formula; case; method; remark; segregation energy from its most stable site in bulk Ru (negative if bound) (most stable site) [eV]
Ni solute at the (10-11)[1-210] STGB in hcp Ru; 1.52 at/nm² of solute; r²SCAN; this method missed its lab check; -0.48